The Zr_Hf-Mg_Hf complex in m-HfO2 (charge -1, spin 1/2, about C1 symmetry, nucleus: Hf with 7 O at 2.04 to 2.23 Å, 2.23 Å from the atom with the most spin) was studied in r2SCAN on HSE06 geometries (remark: this charge is never the stable one; the isotropic part lacks core polarization), where its A_iso(¹⁷⁷Hf) equals -16.0 MHz and its ¹⁷⁷Hf anisotropic hyperfine parameter b (A∥ = a + 2b) equals -0.68 MHz.